First-principles data

compound, case, theory, remark, energy relative to the bulk rutile (P42/mnm) phase and free H2O at 0 K [meV per cation]
"free-standing TiO2 in the rutile structure (P42/mnm, (001) slab, thickness = 10 cation layers)", "(2×2) cell, 8 H2O(ads)/84 Å² on each side", r2SCAN on r2SCAN+rVV10 geometries, not checked against measurements; these methods wrongly put other TiO2 phases below rutile, -78.4